Computed values

We ran r2SCAN+U on Li₄FePtO₆ (C2, No. 5) and found that its field gradient Vzz (Fe) is 0.74 ×10²¹ V/m² and its field gradient's asymmetry (Fe) is 0.06.

When Sc6PdZn3 (P21/m) is calculated with DFT (r2SCAN), the resistivity times mean free path along worst axis is 42.7 ×10⁻¹⁶ Ω m² and the spin polarisation of current is -12 %.

When BaPb₃Te₄ (Cmmm, No. 65) is calculated with r2SCAN+rVV10, the electrons per atom (filled shells, Ba 5p) is 6.0, the band centre from the valence band top (filled shells, Ba 5p) is -12.80 eV, the electrons per atom (filled shells, Pb 6s) is 2.0, the band centre from the valence band top (filled shells, Pb 6s) is -7.25 eV, the electrons per atom (filled shells, Pb 6p) is 1.8 and the electrons per atom (filled shells, Te 5s) is 1.8.

We ran DFT (r2SCAN) on ErZnIn (P63/mmc) and found that its formation energy is -0.52 eV/atom.

When Na₂Y₃(TeO₃)₄Cl₃ (C2/c, No. 15) is calculated with DFT (r2SCAN), the electrons per atom (filled shells, Cl 3p) is 5.7, the band centre from the valence band top (filled shells, Cl 3p) is -1.18 eV, the electrons per atom (filled shells, O 2p) is 5.0 and the band centre from the valence band top (filled shells, O 2p) is -2.39 eV.

We ran DFT (r2SCAN) on HfTa₂Mo₃ (P4/mmm, No. 123) and found that its mean Bader basin volume (Hf) is 14.6 Å³, its mean Bader basin volume (Ta) is 15.7 Å³ and its mean Bader basin volume (Mo) is 18.9 Å³.

We ran DFT (r2SCAN) on Sc3AgN (P4/mbm) and found that its absorption of a small sphere in water (400 to 700 nm) is 18 μm²/μm³ and its absorption of a small sphere in water (700 to 1350 nm) is 7.5 μm²/μm³.

When La6Cu6O17 (C2/m) is calculated with hybrid DFT (HSE06), the computed band gap is 0.00 eV.